Calculated properties

Compound	Symmetry	System	Method	Remark	WF [eV]
PdAuIn4	No. 123	(101) face, 7.4 Å slab	r2SCAN+D3(BJ)-ATM	-	4.17
Hf2C	No. 166	(11-20) face, 6.5 Å slab	DFT (PBEsol)	-	3.34
Rh2NiIn3	No. 164	(10-10) face, 3.9 Å slab	DFT (PBEsol)	-	4.18
CaY2Ru	No. 123	(110) face, 12.0 Å slab	DFT (r2SCAN)	-	3.12
Ta2CoAl3	No. 194	(10-10) face, 8.8 Å slab	DFT (PBEsol)	-	4.11
CaMg5La2	I4/mmm	(100) surface, 12.4 Å film	DFT (r2SCAN)	-	3.12
NiAlP	No. 216	(110) face, 3.8 Å slab	DFT (PBEsol)	-	4.51
Hf2TiSe2Te4	-	Br substituting for Te (next to 3 Hf) in a sheet, 1 in 12	DFT (PBEsol)	doubtful	4.79
TiCu2	No. 63	(010) face, 6.8 Å slab	DFT (r2SCAN)	-	4.45
MoFe2Pt3	No. 123	(110) face, 5.7 Å slab	DFT (LDA)	-	4.96
Hf3Zr3AuSb2	No. 189	(10-10) face, 13.3 Å slab	r2SCAN+SOC	-	4.00
Pt8Sb	No. 139	(100) face, 8.4 Å slab	DFT (r2SCAN)	-	5.20
SbVS4	P2/m	sheet, 2 layers	rev-vdW-DF2	-	5.87
TiMo2Al	F-43m	(110) surface, 11.0 Å film	r2SCAN+rVV10	-	4.62
PdNi7	No. 166	(11-20) face, 6.3 Å slab	DFT (r2SCAN)	-	4.45
Ni3Si4	C2/m	(001) surface, 4.5 Å film	DFT (r2SCAN)	-	4.55
strontium phosphide	No. 164	(10-10) face, 8.8 Å slab	WC	-	3.48
TiTaMoIr	No. 216	(110) face, 6.6 Å slab	r2SCAN+SOC	-	4.63
VIr2Zn	No. 123	(110) face, 5.9 Å slab	r2SCAN+SOC	-	4.96
AgBrCl	-	neutral silver-site vacancy in a sheet, 36-site supercell	DFT (r2SCAN)	doubtful	6.56
Sb6S4Te5	-	neutral antimony-site vacancy (site 5 of 6) in a sheet, 30-site supercell	MS0	doubtful	5.16
SbSeCl	-	N substituting for Se in a sheet, 1 in 10	mBEEF	-	6.43
YbPdPb	No. 189	(10-10) face, 6.8 Å slab	hybrid DFT (HSE06)	-	3.24
YCu4	I4/mmm	(001) surface, 8.9 Å film	DFT (PBEsol)	-	3.56
Zr4CrZn3	P4/mmm	(110) surface, 4.6 Å film	DFT (PBEsol)	-	4.02
VTaC2	C2/m	(100) surface, 19.4 Å film	DFT (PBEsol)	-	4.02
NiCuS4	No. 15	ultrathin sheet, 2 layers thick	DFT (r2SCAN)	-	5.20
TiNiSb	No. 216	(110) face, 8.3 Å slab	DFT (PBEsol)	-	4.44
HfZr2TiN4	No. 99	(110) face, 4.5 Å slab	DFT (r2SCAN)	-	2.65
Ti3Mo3Al2	R32	(10-10) surface, 10.2 Å film	r2SCAN+SOC	-	3.95
VPd5Cu4	No. 123	(110) face, 8.5 Å slab	DFT (LDA)	-	5.18
TiRh8	I4/mmm	(110) surface, 17.1 Å film	DFT (r2SCAN)	-	4.83